formula; symmetry; system; theory; remark; result; experimental value
Sr2PdIrO6; C2/m; -; r²SCAN; -; "vibrational Helmholtz free energy at 50 K 59 meV atom⁻¹; vibrational Helmholtz free energy at 100 K 57 meV atom⁻¹; vibrational Helmholtz free energy at 200 K 46 meV atom⁻¹; vibrational Helmholtz free energy at 298 K 26 meV atom⁻¹; vibrational Helmholtz free energy at 600 K -71 meV atom⁻¹; vibrational Helmholtz free energy at 1000 K -255 meV atom⁻¹"; -
CaInF3; R3m; at 300 K; r²SCAN; -; "100 × F_cubic/F_harmonic at classical thermal displacements 28; Γ_4ph as a percentage of Γ_total for heat-carrying phonons 12; percentage of lattice thermal conductivity from wave-like tunnelling 13"; -
Ba2MgO3; #15; at 300 K; r²SCAN; -; "κ_lat (a axis) 2.2 W m⁻¹ K⁻¹; b-direction phonon thermal conductivity kph 1.8 W m⁻¹ K⁻¹; κph ∥ c 2.2 W m⁻¹ K⁻¹"; -
CuIn3Sb2Te2; P-4m2; holes; r2SCAN with spin–orbit coupling; The undoped crystal's own electrons and holes change the coefficient by 10 μV/K or more up to 10¹⁹ per cm³ at 300 K, up to 10¹⁹ at 600 K and up to 10²⁰ at 900 K, and the second set's often at heavier doping and lower temperature too. Those values, of which some even have their sign reversed, hang on the gap, and on giving electrons and holes the same relaxation time. r2SCAN usually makes a gap too narrow; "thermoelectric power at 600 K and a carrier density of 1e+18 cm⁻³ -60 uV/K; thermoelectric power at 600 K and a carrier density of 1e+19 cm⁻³ 127 uV/K; thermoelectric power at 600 K and a carrier density of 1e+20 cm⁻³ 155 uV/K; thermoelectric power at 600 K and a carrier density of 1e+21 cm⁻³ 49 uV/K"; -
Zr3Pd4Bi2Sb2; #121; free carriers (electrons); HSE06 with spin–orbit coupling; -; "thermoelectric power at 900 K and a carrier density of 1e+18 cm⁻³ -158 uV/K; thermoelectric power at 900 K and a carrier density of 1e+19 cm⁻³ -358 uV/K; thermoelectric power at 900 K and a carrier density of 1e+20 cm⁻³ -242 uV/K; thermoelectric power at 900 K and a carrier density of 1e+21 cm⁻³ -128 uV/K"; -
RbSbO2; #15; -; HSE06; -; "high-frequency dielectric constant 3.28; refractive index n 1.81; n_max − n_min 0.250; below-bandgap Fresnel reflectance 0.083; αe 8.69 Å³ per formula unit"; -
ordered Mg0.4Cd0.2Zn0.4Se; #44; -; r²SCAN; signs depend on the cell's orientation; "second-order non-linear optical coefficient d31 -14.0 pm/V; second-order non-linear optical coefficient d32 12.5 pm/V; second-order non-linear optical coefficient d33 -0.11 pm/V"; -
SrLa4Si3O13; #173; -; r²SCAN; -; highest polar LO phonon frequency 995 cm-1; -
CaV2O(PO4)2; Pnma; -; r2SCAN+U and HSE06; -; highest polar LO phonon frequency 1261 cm-1; -
Pd2O2F3; C2/c; -; r²SCAN; -; ΔHf -1.05 eV per atom; -
alpha-Ti; #194; at 300 K; r²SCAN; "metallic, and in good metals electrons carry most of the heat; the lattice part leaves out scattering by electrons, so may be too high"; "electronic thermal conductivity from the Wiedemann–Franz law at room temperature 16 W m⁻¹ K⁻¹; lattice contribution to the thermal conductivity 16 W m⁻¹ K⁻¹; isotopically pure lattice thermal conductivity 16 W m⁻¹ K⁻¹; phonon thermal conductivity for a grain size of 100 nm 13 W m⁻¹ K⁻¹; phonon thermal diffusivity Dph 7.0 mm²/s; constant-volume heat capacity 2.23 MJ/(m³ K); anharmonic phonon linewidth as a percentage of phonon frequency (weighted by heat capacity) 1.6"; thermal conductivity 21.6 W/(m K) (solid)
trigonal BaSi2; -; -; r²SCAN; -; "ΔSC 0.018 meV; λL 66 nm; SC coherence length (ξ) 5700 nm; renormalized Sommerfeld coefficient γ0(1 + λep) 2.7 mJ/(K² mol of formula units); N(EF) for both spins 0.28 per eV per atom; ħΩ_p 3.5 eV"; -